Relaxed structures from a DFT study of a free-standing 1.34 nm thick (100) film of TaC (Fm-3m); 6 atomic layers

They can include metastable forms, forms that only their symmetry keeps from distorting, and reference structures, such as a clean host or a free molecule. Many lattices were held, and may come from another functional.

A film (6 C and 6 Ta atoms), relaxed in PBEsol:
12
Lattice="3.1587 0 0 0 3.1587 0 0 0 26.2" pbc="T T F"
C 0 0 7.498
Ta 1.579 1.579 7.692
Ta 0 0 9.811
C 1.579 1.579 9.756
C 0 0 12.017
Ta 1.579 1.579 11.961
Ta 0 0 14.239
C 1.579 1.579 14.183
C 0 0 16.444
Ta 1.579 1.579 16.389
Ta 0 0 18.508
C 1.579 1.579 18.702

A film (6 C and 6 Ta atoms), relaxed in r2SCAN:
12
Lattice="3.1587 0 0 0 3.1587 0 0 0 26.2" pbc="T T F"
C 0 0 7.451
Ta 1.579 1.579 7.65
C 1.579 1.579 9.722
Ta 0 0 9.784
Ta 1.579 1.579 11.942
C 0 0 12.013
C 1.579 1.579 14.187
Ta 0 0 14.258
Ta 1.579 1.579 16.416
C 0 0 16.478
Ta 0 0 18.55
C 1.579 1.579 18.749
